## Ag3GaO4Pd (P2_1/m, no. 11)
DFT-r2SCAN results
enthalpy of formation: -0.80 eV/atom

## Ca9La2O9 (I4/mmm, no. 139)
DFT-r2SCAN results
enthalpy of formation: -2.84 eV/atom

## ordered W0.5Mo1.5N3 (Cmcm, no. 63)
DFT-r2SCAN results
enthalpy of formation: -0.51 eV/atom

## Hf3V2C2 (I4/mmm)
DFT-r2SCAN results
enthalpy of formation: -0.59 eV/atom

## BiO4W (Pna2_1, no. 33)
r2SCAN+U results
enthalpy of formation: -1.86 eV/atom

## NiSbV (Pnma, no. 62)
DFT-r2SCAN results
enthalpy of formation: -0.19 eV/atom

## B16FeMn3 (P2/m, no. 10)
DFT-r2SCAN results
enthalpy of formation: -0.20 eV/atom

## AlSb3Sn3 (P3m1, no. 156)
r2SCAN+rVV10 results
enthalpy of formation: -0.06 eV/atom

## O6RuSi (P-1, no. 2)
r2SCAN+rVV10 results
enthalpy of formation: -1.52 eV/atom

## As4GeSn2 (P1, no. 1)
r2SCAN+rVV10 results
enthalpy of formation: 0.00 eV/atom

## AlGeLiNa (P-3m1, no. 164)
DFT-r2SCAN results
enthalpy of formation: -0.25 eV/atom

## SiTh (Fm-3m, no. 225)
r2SCAN+rVV10 results
enthalpy of formation: -0.69 eV/atom
observed: SiTh (Pnma): formation enthalpy = -126 kJ/mol, or -0.653 eV/atom (298 K)

## Co2PdTe2 (I4/mmm, no. 139)
DFT-r2SCAN results
enthalpy of formation: 0.20 eV/atom

## Cd2FeMgO8Sn2 (P222_1, no. 17)
DFT-HSE06 results
enthalpy of formation: -1.69 eV/atom

## Ga3P2Rh (Cm, no. 8)
r2SCAN+rVV10 results
enthalpy of formation: -0.53 eV/atom

## CoGe4Mn3 (R3, no. 146)
DFT-r2SCAN results
enthalpy of formation: -0.04 eV/atom